Computed values

r²SCAN predicts that aluminum oxide (Al₂O₃) (R3̄c) (corundum-type, [101̄1̄] tensile loading, remaining stresses kept at zero) has a transverse strain (perpendicular to the load and to [-12-10], at 11.2% tensile strain) of -1.8 % and a transverse strain (perpendicular to the load and to [-12-10], at 12.5% tensile strain) of -1.9 %.

r²SCAN gives silicon (Si) (Fd3̄m) (constant hydrostatic P = −2 GPa, tension ∥ [100], other σ_ij relaxed, σ and ε referenced to the state under P alone) a transverse strain (along [010], at 30% tensile strain) of -3.9 % and a transverse strain (along [010], at 32.5% tensile strain) of -5.1 %.

r²SCAN predicts that tantalum mononitride (TaN) (P6̄m2) (WC prototype, tensile loading in the [21̄1̄0] direction at a fixed negative pressure of magnitude 2 GPa, other stresses relaxed, stress and strain referenced to the hydrostatic state) has a transverse strain (perpendicular to the load and to [0001], at 15% tensile strain) of -3.9 %, a transverse strain (perpendicular to the load and to [0001], at 17.5% tensile strain) of -4.6 %, a transverse strain (perpendicular to the load and to [0001], at 20% tensile strain) of -5.2 %, a transverse strain (perpendicular to the load and to [0001], at 22.5% tensile strain) of -6.1 %, a transverse strain (perpendicular to the load and to [0001], at 25% tensile strain) of -7.1 % and a transverse strain (perpendicular to the load and to [0001], at 27.5% tensile strain) of -8.1 %.

r²SCAN predicts that ZrN (Fm-3m) (in tension along [100], other stresses relaxed) (remark: past the first instability in r2SCAN) has a transverse strain (along [010], at 10% tensile strain) of -1.4 %, a transverse strain (along [010], at 12.5% tensile strain) of -1.8 % and a transverse strain (along [010], at 15% tensile strain) of -2.1 %.

r²SCAN gives titanium mononitride (TiN) (Fm3̄m) (constant hydrostatic P = −2 GPa, tension ∥ [100], other σ_ij relaxed, σ and ε referenced to the state under P alone) (remark: past the first instability in r2SCAN) a transverse strain (perpendicular to the load and to [010], at 10% tensile strain) of -1.5 %, a transverse strain (perpendicular to the load and to [010], at 12.5% tensile strain) of -1.8 %, a transverse strain (perpendicular to the load and to [010], at 15% tensile strain) of -2.1 % and a transverse strain (perpendicular to the load and to [010], at 17.5% tensile strain) of -2.4 %.

r²SCAN gives copper (Cu) (Fm3̄m) (constant hydrostatic P = −2 GPa, tension ∥ [111], other σ_ij relaxed, σ and ε referenced to the state under P alone) (remark: past the first instability in r2SCAN) a transverse strain (perpendicular to the load and to [1-10], at 12.5% tensile strain) of -2.1 %, a transverse strain (perpendicular to the load and to [1-10], at 15% tensile strain) of -2.3 %, a transverse strain (perpendicular to the load and to [1-10], at 15.6% tensile strain) of -2.4 %, a transverse strain (perpendicular to the load and to [1-10], at 16.2% tensile strain) of -2.5 %, a transverse strain (perpendicular to the load and to [1-10], at 17.5% tensile strain) of -2.6 % and a transverse strain (perpendicular to the load and to [1-10], at 20% tensile strain) of -2.8 %.

r²SCAN gives tungsten disilicide (WSi₂) (I4/mmm) (C11b structure, uniaxial tension along [001], all other stress components relaxed) (remark: past the first instability in r2SCAN) a transverse strain (along [100], at 10% tensile strain) of -1.6 %, a transverse strain (along [100], at 12.5% tensile strain) of -1.9 %, a transverse strain (along [100], at 15% tensile strain) of -2.3 %, a transverse strain (along [100], at 17.5% tensile strain) of -2.6 % and a transverse strain (along [100], at 20% tensile strain) of -2.8 %.

r²SCAN gives purple gold (AuAl₂) (Fm3̄m) (fluorite structure, uniaxial tension along [100], all other stress components relaxed) (remark: past the first instability in r2SCAN) a transverse strain (perpendicular to the load and to [010], at 32.5% tensile strain) of -8.7 %, a transverse strain (perpendicular to the load and to [010], at 35% tensile strain) of -9.1 %, a transverse strain (perpendicular to the load and to [010], at 37.5% tensile strain) of -9.5 % and a transverse strain (perpendicular to the load and to [010], at 40% tensile strain) of -10.0 %.

r²SCAN predicts that an ordered alloy with Si substituting for 1 of 8 Ge atoms in germanium (Ge) (Fd3̄m) (P4̄3m Ge₇Si cell, zero net charge, [111] tensile loading, transverse and shear stresses relaxed) has a transverse strain (perpendicular to the load and to [1-10], at 1% tensile strain) of -0.1 %, a transverse strain (perpendicular to the load and to [1-10], at 2.5% tensile strain) of -0.3 %, a transverse strain (perpendicular to the load and to [1-10], at 5% tensile strain) of -0.5 %, a transverse strain (perpendicular to the load and to [1-10], at 7.5% tensile strain) of -0.7 %, a transverse strain (perpendicular to the load and to [1-10], at 10% tensile strain) of -1.0 % and a transverse strain (perpendicular to the load and to [1-10], at 12.5% tensile strain) of -1.0 %.

r²SCAN predicts that GaAs (F-43m) (in tension along [221], other stresses relaxed) has a transverse strain (along [1-10], at 15% tensile strain) of -0.3 %, a transverse strain (along [1-10], at 17.5% tensile strain) of -0.3 % and a transverse strain (along [1-10], at 20% tensile strain) of -0.3 %.

r²SCAN gives niobium mononitride (NbN) (Fm3̄m) (stretched along [100], otherwise unconstrained) (remark: in r2SCAN the structure is unstable, or nearly so, even before it's strained) a transverse strain (perpendicular to the load and to [010], at 15% tensile strain) of -2.5 %.

r²SCAN predicts that an ordered alloy with Mg substituting for 1 of 8 Al atoms in aluminum nitride (AlN) (P6₃mc) (B4 parent lattice, cell formula Al₇MgN₈, cell symmetry P3m1, total charge 0, tensile axis [0001], uniaxial stress conditions) has a transverse strain (perpendicular to the load and to [2-1-10], at 14.2% tensile strain) of -1.7 %, a transverse strain (perpendicular to the load and to [2-1-10], at 14.7% tensile strain) of -1.7 %, a transverse strain (perpendicular to the load and to [2-1-10], at 15% tensile strain) of -1.7 % and a transverse strain (perpendicular to the load and to [2-1-10], at 15.3% tensile strain) of -1.7 %.

r²SCAN predicts that indium(III) arsenide (InAs) (F4̄3m) (stretched along [110], otherwise unconstrained) has a transverse strain (along [001], at 15% tensile strain) of -9.3 %, a transverse strain (along [001], at 17.5% tensile strain) of -11.2 %, a transverse strain (along [001], at 20% tensile strain) of -13.2 %, a transverse strain (along [001], at 22.5% tensile strain) of -15.5 %, a transverse strain (along [001], at 25% tensile strain) of -18.3 % and a transverse strain (along [001], at 27.5% tensile strain) of -22.2 %.

r²SCAN gives aluminum arsenide (AlAs) (F4̄3m) (stretched along [100], otherwise unconstrained) a transverse strain (perpendicular to the load and to [010], at 30% tensile strain) of -4.9 %, a transverse strain (perpendicular to the load and to [010], at 32.5% tensile strain) of -5.2 %, a transverse strain (perpendicular to the load and to [010], at 35% tensile strain) of -5.8 % and a transverse strain (perpendicular to the load and to [010], at 37.5% tensile strain) of -6.6 %.

r²SCAN gives cobalt disilicide (CoSi₂) (Fm3̄m) (fluorite structure, uniaxial tension along [100], all other stress components relaxed) (remark: run without spin, though a magnetic state lies lower at the highest stress; past the first instability in r2SCAN) a transverse strain (perpendicular to the load and to [010], at 30% tensile strain) of -7.7 %, a transverse strain (perpendicular to the load and to [010], at 32.5% tensile strain) of -8.0 %, a transverse strain (perpendicular to the load and to [010], at 35% tensile strain) of -8.3 %, a transverse strain (perpendicular to the load and to [010], at 37.5% tensile strain) of -8.6 %, a transverse strain (perpendicular to the load and to [010], at 40% tensile strain) of -8.8 % and a transverse strain (perpendicular to the load and to [010], at 42.5% tensile strain) of -9.0 %.

r²SCAN gives NiSi (Pnma) (MnP-type structure, axes b < a < c, in compression along [010], other stresses relaxed) a transverse strain (along [100], at 6% compressive strain) of 3.2 %.

r²SCAN predicts that SiO2 (P3121) (α-quartz structure, in tension along [10-1-1], other stresses relaxed) (remark: the indices depend on the axes' setting, which may be turned 180° about c from the usual one; past the peak, where the crystal may have given way) has a transverse strain (along [-12-10], at 5% tensile strain) of 1.8 %.

r²SCAN predicts that an ordered alloy with Sn substituting for 1 of 16 C atoms in carbon (C) (Fd3̄m) (F4̄3m C₁₅Sn cell, zero net charge, [111] tensile loading, transverse and shear stresses relaxed) has a transverse strain (perpendicular to the load and to [1-10], at 6.2% tensile strain) of -1.6 % and a transverse strain (perpendicular to the load and to [1-10], at 7.5% tensile strain) of -1.9 %.

r²SCAN predicts that ruthenium metal (Ru) (Fm3̄m) (stretched along [100], otherwise unconstrained) has a transverse strain (perpendicular to the load and to [010], at 1% tensile strain) of -0.3 %, a transverse strain (perpendicular to the load and to [010], at 2.5% tensile strain) of -0.8 % and a transverse strain (perpendicular to the load and to [010], at 5% tensile strain) of -1.5 %.

r²SCAN gives indium(III) phosphide (InP) (F4̄3m) (under uniaxial compression along [111], all other stress components relaxed) a transverse strain (along [1-10], at 12% compressive strain) of 3.2 %, a transverse strain (along [1-10], at 14% compressive strain) of 3.8 %, a transverse strain (along [1-10], at 16% compressive strain) of 4.4 %, a transverse strain (along [1-10], at 18% compressive strain) of 5.1 %, a transverse strain (along [1-10], at 20% compressive strain) of 5.8 % and a transverse strain (along [1-10], at 22% compressive strain) of 6.5 %.

r²SCAN predicts that aluminum (Al) (Fm3̄m) (stretched along [211], otherwise unconstrained) (remark: past the first instability in r2SCAN) has a transverse strain (perpendicular to the load and to [01-1], at 15% tensile strain) of -4.3 %, a transverse strain (perpendicular to the load and to [01-1], at 17.5% tensile strain) of -5.2 %, a transverse strain (perpendicular to the load and to [01-1], at 20% tensile strain) of -6.2 % and a transverse strain (perpendicular to the load and to [01-1], at 22.5% tensile strain) of -7.2 %.

r²SCAN predicts that molybdenum disilicide (MoSi₂) (I4/mmm) (C11b structure, uniaxial tension along [101], all other stress components relaxed) (remark: past the first instability in r2SCAN) has a transverse strain (along [010], at 12.5% tensile strain) of -2.0 %, a transverse strain (along [010], at 15% tensile strain) of -2.3 % and a transverse strain (along [010], at 17.5% tensile strain) of -2.8 %.

r²SCAN gives an ordered alloy with In substituting for 1 of 6 Ga atoms in gallium(III) nitride (GaN) (P6₃mc) (B4 parent lattice, cell formula Ga₅InN₆, cell symmetry P31m, total charge 0, tensile axis [0001], uniaxial stress conditions) a transverse strain (along [2-1-10], at 1% tensile strain) of -0.2 %, a transverse strain (along [2-1-10], at 2.5% tensile strain) of -0.5 %, a transverse strain (along [2-1-10], at 5% tensile strain) of -0.9 %, a transverse strain (along [2-1-10], at 7.5% tensile strain) of -1.2 %, a transverse strain (along [2-1-10], at 10% tensile strain) of -1.4 % and a transverse strain (along [2-1-10], at 12.5% tensile strain) of -1.5 %.

r²SCAN predicts that rhodium metal (Rh) (Fm3̄m) (constant hydrostatic P = 8 GPa, tension ∥ [100], other σ_ij relaxed, σ and ε referenced to the state under P alone) (remark: run without spin, though a magnetic state lies lower at the highest stress; past the first instability in r2SCAN) has a transverse strain (perpendicular to the load and to [010], at 27.5% tensile strain) of -6.1 %, a transverse strain (perpendicular to the load and to [010], at 30% tensile strain) of -6.4 %, a transverse strain (perpendicular to the load and to [010], at 32.5% tensile strain) of -6.8 %, a transverse strain (perpendicular to the load and to [010], at 35% tensile strain) of -7.1 %, a transverse strain (perpendicular to the load and to [010], at 37.5% tensile strain) of -7.4 % and a transverse strain (perpendicular to the load and to [010], at 40% tensile strain) of -7.6 %.